{"formula": "Mn2Ni4Zn3", "sg": "C2/m", "case": "(110) surface, 9.9 Å film", "xc": "DFT (LDA)", "density of states within about 0.2 eV of the Fermi level [states/eV per atom]": 0.591, "spin polarisation near the Fermi level [%]": -12.34, "largest spin moment on one atom [μB]": 3.874}
{"formula": "ZrSnS₄", "sg": "P2₁, no. 4", "xc": "GW (G₀W₀@r2SCAN)", "theoretical smallest direct gap [eV]": 1.690}
{"formula": "FeCoSi", "sg": "P-62m", "case": "(10-10) surface, 20.3 Å film", "xc": "HISS", "density of states within about 0.2 eV of the Fermi level [states/eV per atom]": 0.159, "spin polarisation near the Fermi level [%]": 51.53, "largest spin moment on one atom [μB]": 3.098}
{"formula": "YSc₂AlC", "sg": "P4/mmm, no. 123", "case": "Lu replacing Y (Lu_Y), 1 of 8 replaced", "xc": "hybrid DFT (HSE06)", "remark": "doubtful: the average over energy may be far from the value at the Fermi level itself, and can even change the other way", "density of states within about 0.4 eV of the Fermi level [states/eV per atom]": 0.171}